Calculated properties

Compound; Symmetry; Case; Functional; Remark; Result
Al₃Ir; #194; aluminum–iridium divacancy; r²SCAN + transition-state theory with r²SCAN vibrations; "this method missed its lab check on diffusion in compounds; a lower path may exist; may not be converged with the cell's size; the crystal distorts easily, so it may depend on the cell"; log₁₀ of the defect's own diffusivity parallel to c (cm²/s, not multiplied by defect concentration) at 300 °C -32.6
gaseous CF3CF=CH2; -; name: 2,3,3,3-tetrafluoropropene; binary-encounter-Bethe (BEB) theory on Hartree-Fock orbitals with an ωB97M-V threshold; not checked against measurements; "total electron ionization cross section at 12 eV 0.0832 Å²; total electron ionization cross section at 15 eV 0.367 Å²; total electron ionization cross section at 20 eV 1.10 Å²; total electron ionization cross section at 30 eV 3.62 Å²; total electron ionization cross section at 50 eV 6.69 Å²; total electron ionization cross section at 70 eV 8.01 Å²"
the reaction Ta(NH3)F* → TaF* + NH3* on N-terminated ε-TaN(10-11); -; -; rev-vdW-DF2; this method puts whole depositions too far uphill; ΔE_rxn (species adsorbed separately) -0.39 eV
gaseous BMe2(AsH3); -; name: (arsine)dimethylboron; ωB97M-V//ωB97X-D3(BJ); -; "As 4p character of the added electron's orbital after structural rearrangement of the anion 73 %; B 2p character of the added electron's orbital after structural rearrangement of the anion 10 %; C 2p character of the added electron's orbital after structural rearrangement of the anion 6 %; H 1s character of the added electron's orbital after structural rearrangement of the anion 6 %; RMS orbital radius r_rms of the additional electron in the rearranged negative ion 1.9 Å"